Calculated properties

- molybdenum (110) (clean starting surface, added hydrogen coverage 4.8 nm⁻²), recoil ejection of Mo from the surface, kick along the outward normal to the Mo atom, which has 10 Mo-Mo and 2 Mo-H bonds to the surface and lies 1.10 Å below the highest atom, 0.84 nm² cell at 0 K, one trajectory after a recoil of 8.122 eV: r2SCAN molecular dynamics atomic-sphere magnetic moment of the Mo at t = 139.39 fs 4.45 μB, atomic-sphere magnetic moment of the Mo at t = 181.19 fs 4.53 μB
- clean NiAl(110) slab, C atom (in CO; bonded to O, and to Ni of the surface) of reacted CO2 (split into O (on Al and Ni) and CO (on Ni)), coverage 1.08 per nm²: RPBE ΔSCF on r2SCAN+rVV10 geometries (remark: not checked against measurements; other products may be lower) E<sub>B</sub>(C 1s) + Φ(adsorbate-free surface) − E<sub>B</sub>(C 1s of C bonded to 2 O in gas-phase CO<sub>2</sub>) -6.55 eV
- isolated neutral Ir–Hg diatomic system, lowest electronic state found, relative to the separate atoms: scalar-relativistic r2SCAN (remark: not checked against measurements) pair interaction energy at an interatomic distance of 0.45 Å 8066.1 eV, pair interaction energy at an interatomic distance of 0.5 Å 5593.6 eV, pair interaction energy at an interatomic distance of 0.6 Å 2892.9 eV, pair interaction energy at an interatomic distance of 0.7 Å 1613.4 eV, pair interaction energy at an interatomic distance of 0.8 Å 938.9 eV, pair interaction energy at an interatomic distance of 0.9 Å 564.4 eV
- adsorbate-free Co (0001) facet, Cl atom (bonded to 3 Co of the surface) of reacted SiMe3Cl (split into C2H6Si (on Co), CH3 (on Co) and Cl (on Co)), coverage 1.19 per nm²: r2SCAN+rVV10 (remark: other products may be lower) shortest Cl(adsorbate)–Co(surface) bond length 2.30 angstrom, longest Cl–Co(surf) bond length 2.42 angstrom, vertical position with respect to the top non-H surface atom prior to adsorption 1.9 angstrom
- gas-phase reaction Al(C2H5)Cl2 → AlCl2 + C2H5: PBE0-D3(BJ) (remark: not checked against measurements) molar enthalpy of reaction at 298 K 310.8 kJ mol⁻¹, molar reaction entropy at 298 K, 1 bar 178 J/(mol K)
- aqueous acid attack by H<sub>3</sub>O⁺ on cluster-modeled ZrO<sub>2</sub> (Zr(OH)<sub>2</sub>F-OZr(OH)<sub>3</sub>) with hydrolytic Zr-O bond rupture, 3 further explicit waters, etchant at 1 mol/L, hydrolysis: LC-ωPBE-D3(BJ)/SMD//B3LYP-D4 (remark: this method missed its lab check; the metal has fewer neighbors than in many solids, so may react far more easily than its film; the metal may hold too few waters; ωB97M-V's barriers on metals are below measured ones; forms with a further bridge, which can be much lower, were left out) Δ‡G at 25 °C (greatest increase from the reactants or any preceding local minimum) 58.7 kJ mol⁻¹, log10(k<sub>Eyring</sub>/s⁻¹) per bond at 25 °C with 1 mol/L etchant 2.5
- amorphous In-Ga oxide (In:Ga = 1:2), O atom (bonded to 3 Ga; 3.52 Å from the defect) at an O vacancy holding two H (charge +2; as one H on metal and a hydroxyl; the missing O was bonded to 4 Ga; nearest metals Ga at 1.8 Å, Ga at 2.0 Å, Ga at 2.2 Å, Ga at 2.2 Å and Ga at 3.3 Å): r²SCAN (remark: not checked against measurements; a learned potential made the glass; without the cell's charged background, about 0.2 eV higher per unit of positive charge; with the core hole its sign may differ) initial-state chemical shift of the O 1s binding energy from its mean in the defect-free film 0.95 eV, initial-state O 1s core-level shift (CLS) from the same atom's binding energy in the pristine structure 0.79 eV
- reduced-density amorphous InGaZnO<sub>4</sub> (ρ = 4.75 g cm⁻³), O atom (bonded to 2 In, 1 Ga and 1 Zn; 3.00 Å from the defect) at interstitial H (charge -1; as H on metal; nearest metals Ga at 1.7 Å, Zn at 1.7 Å, Zn at 3.4 Å, In at 3.6 Å and Zn at 3.6 Å): HSE06 on r2SCAN geometries (remark: such values missed their lab check; a learned potential made the glass; usually not the lowest form at this charge) ¹⁷O quadrupole coupling constant (C_Q) 2.05 MHz
- cubic diamond (carbon), Gd at a substitutional site, charge -1, no free-carrier scattering, 1e20 defects/cm³: r2SCAN + T-matrix and Boltzmann transport (remark: this method missed its lab check on dopants that give free carriers) average phonon-defect scattering rate at 4 THz due to the mass difference only 15 ns⁻¹, average phonon-defect scattering rate at 6 THz due to the mass difference only 690 ns⁻¹, average phonon-defect scattering rate at 8 THz due to the mass difference only 390 ns⁻¹, average phonon-defect scattering rate at 12 THz due to the mass difference only 83 ns⁻¹, average phonon-defect scattering rate at 16 THz due to the mass difference only 56 ns⁻¹, average phonon-defect scattering rate at 24 THz due to the mass difference only 76 ns⁻¹
- a-InGaZnO (In:Ga:Zn = 2:1:2), Ga atom (neighbours O at 1.84, 1.85, 1.88 and 1.90 Å; nearest metal Zn at 2.89 Å; 3.3 Å from the defect) at an O vacancy (charge +2; the missing O was bonded to 2 In, 1 Ga and 1 Zn; nearest metals Zn at 1.9 Å, Ga at 2.0 Å, In at 2.4 Å, In at 2.6 Å and Ga at 3.3 Å): r2SCAN ΔSCF (remark: not checked against measurements; a learned potential made the glass; without the cell's charged background, about 0.2 eV higher per unit of positive charge) Ga 2p core-level binding energy shift relative to the Ga average in the defect-free film 0.36 eV
- PH<sub>3</sub> on the bare CoSi<sub>2</sub>(111) surface, terminated by a complete Si-Co-Si trilayer, coverage 0.91 per nm², intact: RPBE (remark: not checked against measurements) adsorption energy, defined as E(adsorbate/surface) − E(surface) − E(free adsorbate) -0.96 eV
- isolated neutral Zn–Y diatomic system, lowest electronic state found, the interaction energy over the bare nuclei's repulsion: scalar-relativistic r2SCAN (remark: not checked against measurements) screening function at an interatomic distance of 0.6 Å 0.0371, screening function at an interatomic distance of 0.7 Å 0.0237, screening function at an interatomic distance of 0.8 Å 0.0156, screening function at an interatomic distance of 0.9 Å 0.0107, screening function at an interatomic distance of 1 Å 0.00759, screening function at an interatomic distance of 1.1 Å 0.00544
- single Ge_Ru defect on a site 2.3 Å under the stepped (10-15) surface of Ru: RPBE on rescaled rev-vdW-DF2 geometries (remark: the same calculation in rev-vdW-DF2 missed its lab check on pure metals) energy to replace one ruthenium atom with germanium using the elemental solids as reservoirs -0.08 eV, energy of the impurity at this site relative to the same kind of site 3.9 Å deep (negative means more stable here) -0.29 eV
- SiO<sub>2</sub>/Si(001) (model 2), Si dangling bond (backed by three Si, a centre of the Pb family) near the interface, 1.2 Å into the Si from interface 2, total charge 0, reaction: Si-H + H′2 → Si-H′ + HH′: r2SCAN+rVV10 (remark: one path at one site in one model; the same calculation in HSE06 missed its lab check) reverse activation energy 2.50 eV
- trimethylsiloxy-functionalized α-cristobalite SiO<sub>2</sub>(101) (2.4 OSiMe3 and 2.4 OH per nm²) with adsorbed SO<sub>2</sub>, coverage 0.61 per nm², reacted: CH3SO2 (with CH3 from the surface, on Si): ωB97M-V//r2SCAN+rVV10 (remark: not checked against measurements; one of several forms of this termination; other products may be lower) reactive adsorption energy relative to the gas-phase molecule (negative = exothermic) -1.29 eV
- bare (110) face of tungsten, reaction [S]* + Ta(NMe2)5 → NMe2* + [S]Ta(NMe2)4* (Ta(NMe2)5 = pentakis(dimethylamido)tantalum) at a full inhibitor layer of butanethiol (bound by BuSH → C4H9* + S* + ½ H2; 2.7 per nm²), less one molecule per cell,, 1.48 nm² cell: optB88-vdW//r2SCAN+rVV10 (remark: not checked against measurements) energy of the adsorbed products relative to the separated reactants -0.58 eV
- O vacancy in the vicinity of the a-In<sub>3</sub>GaZn<sub>2</sub>O<sub>8</sub>/a-Al<sub>2</sub>O<sub>3</sub> interface, 1.4 Å into the amorphous Al2O3 from interface 2, total charge +2, reaction: H in the O vacancy + H on a nearby anion → the vacancy + H2: HSE06 + transition-state theory with a kT/h prefactor (remark: one path at one site in one model; the products have a lower arrangement; not checked against measurements) decadic logarithm of the ZPVE-corrected rate constant of the reverse reaction in s⁻¹ at 125 °C 6.6, decadic logarithm of the ZPVE-corrected rate constant of the reverse reaction in s⁻¹ at 400 °C 9.4
- a-InGaZnO (In:Ga:Zn = 1:1:4), Zn atom (bonded to 4 O; 3.51 Å from the defect) at interstitial H (charge -1; as H on metal; nearest metals Zn at 1.7 Å, Zn at 1.7 Å, In at 2.8 Å, Ga at 3.0 Å and Zn at 3.4 Å): HSE06 on r2SCAN geometries (remark: such values missed their lab check; a learned potential made the glass; usually not the lowest form at this charge) ⁶⁷Zn NMR quadrupolar coupling parameter C_Q 20.7 MHz
- intermediate in the insertion reaction TiBr<sub>4</sub> + SiF<sub>2</sub> → Ti(SiBrF<sub>2</sub>)Br<sub>3</sub> in the gas phase, singlet, with both the old and the new bonds: r2SCAN-D4//ωB97X-D3(BJ) (remark: not checked against measurements) enthalpy relative to the separated reactants at 298 K -47.0 kJ mol⁻¹
- bare Cu(111), reaction RuO4 → RuO3* + O* at a full inhibitor layer of diethyl sulfide (bound by Et2S → C4H9S* + ½ H2; 2.7 per nm²), less one molecule per cell,, 1.48 nm² cell, gas at 10 Pa: transition-state theory on optB88-vdW//r2SCAN+rVV10 (remark: not checked against measurements; the product can fall back, so it assumes a further step that takes 1 s; with estimated vibrations) log10 of the net rate per site in s⁻¹ at 150 °C, ignoring competing reactions -6.4, log10 of the net rate per site in s⁻¹ at 250 °C, ignoring competing reactions -5.0, log10 of the net rate per site in s⁻¹ at 350 °C, ignoring competing reactions -4.1
- perovskite compound CaZrO<sub>3</sub>, (001) film at +2% biaxial strain, space group P21/m, pseudocubic axes a ≤ b, single domain at 0 K and fixed strain: GGA-PBEsol (remark: not checked against measurements) secant permittivity along the film normal between ±1 MV/cm 28.7, induced polarization along the film normal at E = 1 MV/cm 2.45 μC/cm2, stored energy density U (E = 1 MV/cm, out of plane) 1.22 J/cm³
- electron-impact ion-pair formation from gas-phase Ag(O<sub>2</sub>CH) giving Ag⁺ + O<sub>2</sub>CH⁻: r2SCAN-D4//ωB97X-D3(BJ) (remark: not checked against measurements) thermochemical onset at 0 K 7.44 eV
- SiO<sub>2</sub> on 4H-SiC(0001) and (000-1), C atom (bonded to 4 Si at 1.78 to 1.87 Å; 2.7 Å from the defect's centre; 1.6 Å into the 4H-SiC from the interface at the Si face (0001) of 4H-SiC) at interstitial H (charge -1; 0.6 Å into the amorphous SiO2 from the interface at the Si face (0001) of 4H-SiC) in a stack: PBEsol ΔSCF on HSE06 geometries (remark: atoms' shifts narrowly missed their lab check; one small model of the interface) XPS binding-energy shift of C 1s from the same atom's defect-free value 0.07 eV, ΔE<sub>B</sub>^initial(C 1s) vs. the same atom without the defect 0.11 eV, final-state (screening) contribution to the C 1s binding energy shift relative to the same atom in the defect-free structure -0.04 eV
- isolated neutral Co–Rb diatomic system, lowest electronic state found, spin-unrestricted: scalar-relativistic r2SCAN S² expectation value at an internuclear distance of 0.6 Å 0.27, S² expectation value at an internuclear distance of 0.7 Å 2.00, S² expectation value at an internuclear distance of 0.8 Å 0.00, S² expectation value at an internuclear distance of 0.9 Å 0.00, S² expectation value at an internuclear distance of 1 Å 0.00, S² expectation value at an internuclear distance of 1.1 Å 0.00
- gas-phase EI fragmentation Zn(OAc) + e⁻ → [OAc]⁺ (rearrangement ion) + Zn + 2e⁻: B2GP-PLYP-D3(BJ)//ωB97X-D3(BJ) (remark: not checked against measurements) thermochemical onset at 0 K 9.68 eV
- a-InGaZnO (In:Ga:Zn = 1:2:1), Ga atom (bonded to 4 O; to 5 O without the defect; 3.85 Å from the defect) at an O vacancy (charge +2; the missing O was bonded to 1 In, 2 Ga and 1 Zn; nearest metals Ga at 2.4 Å, Zn at 2.5 Å, In at 2.5 Å, Ga at 2.8 Å and Ga at 3.6 Å): HSE06 on r2SCAN geometries (remark: such values missed their lab check; a learned potential made the glass) ⁷¹Ga QCC (C_Q) -15.9 MHz
- reaction Nb(O)H₂(g) → NbH₂(g) + O(g): ωB97M-V//ωB97X-D3(BJ) (remark: not checked against measurements) energy required to break the bond at T = 0 K 7.65 eV
- amorphous In-Ga-Zn oxide (In:Ga:Zn = 5:1:3), O atom (bonded to 2 In, 1 Ga and 1 Zn; 3.41 Å from the defect) at interstitial H (charge +1; as a hydroxyl; nearest metals In at 2.5 Å, In at 2.6 Å, In at 2.7 Å, In at 2.7 Å and In at 3.0 Å): r²SCAN (remark: not checked against measurements; a learned potential made the glass; without the cell's charged background, about 0.2 eV higher per unit of positive charge; with the core hole its sign may differ) initial-state chemical shift of the O 1s binding energy from its mean in the defect-free film 0.76 eV, initial-state O 1s core-level shift (CLS) from the same atom's binding energy in the pristine structure 0.25 eV
- elemental silicon (Si), Sb at a substitutional site neighboring interstitial C, charge 0, spin 1/2, about Cs symmetry, nucleus: C with 3 Si at 1.77 to 1.80 Å, part of the defect, 1.77 Å from the atom with the most spin: r2SCAN on HSE06 geometries Voronoi atomic spin population ρ 0.014 electrons
- gallium mononitride (GaN), Al on the Ga site neighboring a vacant Ga site, charge -2, spin 1/2, about C1 symmetry, nucleus: Ga with 4 N at 1.92 to 1.96 Å, 1.92 Å from the atom with the most spin: HSE06 (remark: the isotropic part lacks core polarization) gallium-69 contact hyperfine constant -103 MHz, axial hyperfine coupling constant b of ⁶⁹Ga (with A∥ = a + 2b) 1.13 MHz
- cubic boron monoarsenide, interstitial F, charge -1, no free-carrier scattering: r2SCAN + T-matrix and Boltzmann transport (remark: this method missed its lab check on dopants that give free carriers) lattice thermal conductivity at room temperature for a defect concentration of 1 × 10¹⁷ cm⁻³ 1440 W m⁻¹ K⁻¹, lattice thermal conductivity at room temperature for a defect concentration of 1 × 10¹⁸ cm⁻³ 1350 W m⁻¹ K⁻¹, phonon contribution to the thermal conductivity at room temperature with 1 × 10¹⁹ defects per cm³ 873 W m⁻¹ K⁻¹, κ<sub>L</sub> at room temperature with 1 × 10²⁰ defects/cm³ 286 W m⁻¹ K⁻¹, 300 K lattice thermal conductivity at a defect density of 1E21 cm-3 92.3 W m⁻¹ K⁻¹
- aqueous Si–Ge oxidation reaction between H<sub>2</sub>O<sub>2</sub> and the SiH<sub>3</sub>–GeH<sub>3</sub> molecular cluster model of SiGe, 3 further explicit waters, etchant at 1 mol/L, multistep oxidation: LC-ωPBE-D3(BJ)/SMD//B3LYP-D4 (remark: this method missed its lab check; the change with temperature is unreliable; ωB97M-V's barriers for Ge and SiGe are far above those from measured etch rates) log10(k<sub>Eyring</sub>/s⁻¹) per bond at 80 °C with 1 mol/L etchant -11.7